Q: What does rev-vdW-DF2 give for the reaction of a surface-bound acac ligand with one O adatom yielding surface-bound CH3C(O)CHC(CH2)O and OH on the (111) face of Pt (acac: acetylacetonate) (remark: this method missed its lab check; the barrier may be too low, as DFT didn't follow the whole path)?
A: The activation barrier from the separately adsorbed reactants is 0.92 eV.

Q: What does optB88-vdW//rev-vdW-DF2 give for the reaction CH3C(N)NCHO* + O* → CH3C(N)NCO* + OH* on Cu(111) (remark: the same calculation in rev-vdW-DF2 missed its lab check)?
A: The activation barrier from the separately adsorbed reactants is 1.40 eV.

Task: estimate the RPBE//rev-vdW-DF2 result for the reaction Ru(EtCp)2* + H* → Ru(EtCp)* + EtCpH* on Ru(0001) precovered with 5.0 H per nm² (1.59 nm² cell, EtCpH: 1-ethylcyclopentadiene) (remark: the search may have missed a lower arrangement of the layer; only an estimate, as no saddle converged).
Answer: activation barrier from the separately adsorbed reactants 2.19 eV

Q: What does rev-vdW-DF2 give for HI* + Cl* → HCl* + I* on Co(0001) (remark: this method missed its lab check)?
A: The activation barrier from the separately adsorbed reactants is 0.04 eV.